Computed values

* an O vacancy near the interface of amorphous ZrO2 on amorphous SiO2, 4.1 Å into the amorphous SiO2 from interface 2, at a site bonded to 2 Si: HISS (remark: one site in one model; a metastable level in HSE06; not converged with the cell's size; the same calculation in HSE06 missed its lab check) Fermi level above the amorphous ZrO2 VBM at which charge states +2 and +1 have equal formation energy 3.65 eV